First-principles data

The (010) surface of Au3 La3 Y2 (Immm) (film thickness 8.0 Å) was studied in PET-OMAD-S (machine-learned potential), where its surface energy γ equals 0.7 J/m².
Within HSE06, the (001) surface of Sr2In2Al (C2/m) (10.5 Å film) (remark: doubtful: it includes the strain energy of another functional's geometry) is found to have a surface energy γ of 0.6 J/m².
The (010) surface of Ba3 Ge4 (Immm) (film thickness 5.0 Å) was studied in optB88-vdW (remark: doubtful: it includes the strain energy of another functional's geometry), where its surface energy γ equals 0.8 J/m².
The (10-10) surface of N1 Sc3 Zn1 (R-3c) (film thickness 3.5 Å) was studied in r2SCAN+D3(BJ) (remark: doubtful: it includes the strain energy of another functional's geometry), where its surface energy γ equals 1.8 J/m².
Within MACE-MPA-0 (machine-learned potential), the (11-20) surface of Mo1 O2 Sc1 (R-3m) (film thickness 7.6 Å) is found to have a surface energy γ of 0.8 J/m².
Within HSE06, the (0001) surface of SrAg2S2 (P-3m1) (20.7 Å film) is found to have a surface energy γ of 0.3 J/m².
Within PBEsol, the (100) surface of Ag1 B1 S2 (P2_1) (film thickness 13.0 Å) is found to have a surface energy γ of 0.1 J/m².
Within HISS, the (010) surface of Sc6 Si1 Zn5 (Cmmm) (film thickness 21.0 Å) (remark: doubtful: it includes the strain energy of another functional's geometry) is found to have a surface energy γ of 1.6 J/m².
The (11-20) surface of Rb1 S4 Tl1 Y2 (P-6m2) (film thickness 8.0 Å) was studied in PBEsol, where its surface energy γ equals 0.6 J/m².
Within HSEsol, the (110) surface of Ag1 Au1 Mg2 (Fm-3m) (film thickness 13.9 Å) (remark: doubtful: it includes the strain energy of another functional's geometry) is found to have a surface energy γ of 1.0 J/m².
Within TM, the (010) surface of Al3 As4 In2 P1 (Cm) (film thickness 4.1 Å) (remark: doubtful: it includes the strain energy of another functional's geometry) is found to have a surface energy γ of 0.6 J/m².
The (100) surface of Ag2 La1 Sn2 (I4/mmm) (film thickness 6.8 Å) was studied in LDA (remark: doubtful: it includes the strain energy of another functional's geometry), where its surface energy γ equals 1.2 J/m².
The (100) surface of As1 Ca1 H1 Mn1 (P4/nmm) (film thickness 7.6 Å) was studied in HSE06 (remark: doubtful: it includes the strain energy of another functional's geometry), where its surface energy γ equals 0.9 J/m².
Within HSE06, the (110) surface of Ag1 Co5 Ti4 (P4/mmm) (film thickness 6.3 Å) (remark: doubtful: it includes the strain energy of another functional's geometry) is found to have a surface energy γ of 2.0 J/m².
The (10-11) surface of Fe2Co3 (R-3m) (6.4 Å film) was studied in PBEsol (remark: not the ground state), where its surface energy γ equals 2.9 J/m².
Within r2SCAN, the (11-20) surface of Ca1 Ga2 Pt2 Sc1 (P-3m1) (film thickness 6.6 Å) is found to have a surface energy γ of 1.4 J/m².
Within r2SCAN, the (100) surface of CaTl2Br4 (C2/m) (18.3 Å film) is found to have a surface energy γ of 0.1 J/m².
Within PBEsol, the (100) surface of Cu1 La2 Pd2 (Immm) (film thickness 4.5 Å) is found to have a surface energy γ of 1.1 J/m².
The (10-10) surface of Au1 Cu1 Rh2 Sc4 (R-3m) (film thickness 5.3 Å) was studied in PET-MAD-S 1.6 (machine-learned potential), where its surface energy γ equals 1.6 J/m².
Within PET-OMat-S (machine-learned potential), the (100) surface of Mo4 Ta5 (I4/mmm) (film thickness 9.6 Å) is found to have a surface energy γ of 3.3 J/m².
Within PET-MAD-S 1.6+D3(BJ) (machine-learned potential), the (11-20) surface of Hg1 Mg2 S4 Zn1 (P3m1) (film thickness 6.0 Å) is found to have a surface energy γ of 0.6 J/m².
Within BLYP, the (110) surface of C1 Hf1 N1 Ti1 (P4/mmm) (film thickness 8.8 Å) (remark: doubtful: it includes the strain energy of another functional's geometry) is found to have a surface energy γ of 1.1 J/m².
The (110) surface of F6 Fr3 Ir1 (Fm-3m) (film thickness 6.8 Å) was studied in r2SCAN (remark: doubtful: the cells may differ in a second way, such as a distortion that only some of them made, so their differences needn't come from the stated change), where its surface energy γ equals 0.2 J/m².
Within WC, the (100) surface of Ga1 N1 Sr1 (P4/nmm) (film thickness 9.4 Å) (remark: doubtful: it includes the strain energy of another functional's geometry) is found to have a surface energy γ of 1.0 J/m².